DFT results

amorphous InGaZnO_x (In/Ga/Zn molar ratio 4/2/3), Zn atom (bonded to 5 O at 2.03 to 2.13 Å), pristine, quenched model 2
functional: r2SCAN with semicore states
remark: such values missed their lab check; a learned potential made the glass
⁶⁷Zn quadrupole coupling C_Q (eQV_zz/h): 7.2 MHz